Calculated properties

MoTa4C4 (No. 87); r2SCAN; unscreened plasma energy of free electrons 4.02 eV; least unscreened plasma energy over polarisations 3.37 eV; lowest plasmon 23.78 eV; sunlight absorbed by an opaque piece 43 %; daylight through a 10 nm film 21 %; width of hyperbolic range 0.00 eV
Ti4C2Se (No. 63); r2SCAN; permittivity at 633 nm (ε1) 0.70; permittivity at 633 nm (ε2) 17